Simulation summary

## amorphous InGaO_x (In/Ga = 1/2), Ga atom (bonded to 4 O at 1.84 to 1.87 Å), quenched structure 5, no defects
r2SCAN with semicore states results
remark: such values missed their lab check; a learned potential made the glass
quadrupole coupling C_Q of ⁷¹Ga: -20.1 MHz

## amorphous In-Ga oxide (In:Ga = 1:5), Ga atom (bonded to 5 O at 1.86 to 2.21 Å), defect-free, quenched sample 8
LAK on r2SCAN geometries results
remark: such values missed their lab check; a learned potential made the glass
quadrupole coupling C_Q of ⁷¹Ga: -24.6 MHz

## amorphous form of Ga$_2$O$_3$, Ga atom (bonded to 5 O; 3.75 Å from the defect) at an O vacancy holding one H (charge -1; as H on metal; the missing O was bonded to 3 Ga; nearest metals Ga at 2.0 Å, Ga at 2.0 Å, Ga at 2.6 Å, Ga at 2.7 Å and Ga at 3.0 Å)
HSE06 on r2SCAN geometries results
remark: such values missed their lab check; a learned potential made the glass; metals trap two of the electrons
quadrupole coupling C_Q of ⁷¹Ga: 20.9 MHz

## amorphous Ga-Zn oxide (Ga:Zn = 2:1), Ga atom (bonded to 4 O at 1.80 to 1.90 Å), defect-free, quenched sample 7
r2SCAN with semicore states results
remark: such values missed their lab check; a learned potential made the glass
quadrupole coupling C_Q of ⁷¹Ga: -13.8 MHz

## amorphous Ga-Zn oxide (Ga:Zn = 1:2), Ga atom (bonded to 4 O; 3.00 Å from the defect) at an O vacancy with one H 3.8 Å away (charge -1; as H on metal; the missing O was bonded to 2 Ga and 1 Zn; the metals nearest to the vacant site are Zn at 1.7 Å, Ga at 1.8 Å, Zn at 2.1 Å, Zn at 2.4 Å and Zn at 2.8 Å)
HSE06 on r2SCAN geometries results
remark: such values missed their lab check; a learned potential made the glass; metals trap two of the electrons, and in HSE06 such forms are almost never as stable as charge +1
quadrupole coupling C_Q of ⁷¹Ga: 29.0 MHz

## amorphous GaZnO_x (Ga/Zn = 1/1), Ga atom (bonded to 4 O; 3.79 Å from the defect) at an O vacancy (charge 0; the missing O was bonded to 1 Ga and 2 Zn; nearest metals Ga at 1.5 Å, Zn at 1.6 Å, Zn at 1.8 Å, Zn at 2.9 Å and Zn at 3.8 Å)
LAK on r2SCAN geometries results
remark: such values missed their lab check; a learned potential made the glass
quadrupole coupling C_Q of ⁷¹Ga: 15.3 MHz

## non-crystalline In–Ga–Zn oxide with [In]:[Ga]:[Zn] = 2:3:1, Ga atom (bonded to 4 O at 1.83 to 1.88 Å) (the 2nd highest in coupling of 5 such), quenched structure 3, no defects
r2SCAN with semicore states results
remark: such values missed their lab check; a learned potential made the glass
quadrupole coupling C_Q of ⁷¹Ga: 15.8 MHz

## amorphous GaZnO_x (Ga/Zn = 5/1), Ga atom (bonded to 4 O at 1.81 to 1.86 Å) (the 3rd highest in coupling of 3 such), quenched structure 8, no defects
LAK on r2SCAN geometries results
remark: such values missed their lab check; a learned potential made the glass
quadrupole coupling C_Q of ⁷¹Ga: -9.5 MHz

## amorphous In-Ga-Zn oxide (In:Ga:Zn = 1:4:1), Ga atom (bonded to 5 O; 3.85 Å from the defect) at an O vacancy holding one H (charge +1; as H on metal; the missing O was bonded to 1 In, 1 Ga and 2 Zn; nearest metals Zn at 1.9 Å, Zn at 1.9 Å, In at 2.2 Å, Ga at 2.5 Å and Ga at 3.6 Å)
LAK on r2SCAN geometries results
remark: such values missed their lab check; a learned potential made the glass; the sign means little, as η is near 1
quadrupole coupling C_Q of ⁷¹Ga: -8.8 MHz

## amorphous In-Ga-Zn oxide (In:Ga:Zn = 1:3:2), Ga atom (bonded to 4 O; 3.49 Å from the defect) at interstitial H (charge -1; as H on metal; nearest metals Ga at 1.8 Å, Zn at 1.8 Å, Zn at 2.8 Å, In at 2.9 Å and Ga at 3.1 Å)
LAK on r2SCAN geometries results
remark: such values missed their lab check; a learned potential made the glass; usually not the lowest form at this charge
quadrupole coupling C_Q of ⁷¹Ga: -14.9 MHz

## non-crystalline In–Ga–Zn oxide with [In]:[Ga]:[Zn] = 1:3:6, Ga atom (bonded to 4 O at 1.82 to 1.90 Å), quenched structure 6, no defects
r2SCAN with semicore states results
remark: such values missed their lab check; a learned potential made the glass; the sign means little, as η is near 1
quadrupole coupling C_Q of ⁷¹Ga: -11.6 MHz

## amorphous InGaZnO4, Ga atom (bonded to 4 O; 3.49 Å from the defect) at an O vacancy (charge +2; the missing O was bonded to 1 In, 1 Ga and 2 Zn; nearest metals Zn at 2.2 Å, Zn at 2.4 Å, Ga at 2.5 Å, In at 2.6 Å and Ga at 3.5 Å)
DFT-r2SCAN results
remark: such values missed their lab check; a learned potential made the glass
quadrupole coupling C_Q of ⁷¹Ga: -16.2 MHz
field-gradient asymmetry η: 0.25